Calculated properties

compound; space group; functional; surface energy [J/m2]
W₂N₃(0001) slab; P6₃/mmc, hexagonal; r2SCAN; 0.05